Computed values

r2SCAN+rVV10 run on FeCdSn2SbAs3 (Cm) (remark: not the ground state) finished: near-Fermi-level density of states (DOS, window half-width ≈ 0.2 eV) = 0.115 states/eV per atom, spin polarization near the Fermi level = 8.38 %, maximum site-projected spin moment = 3.259 Bohr magnetons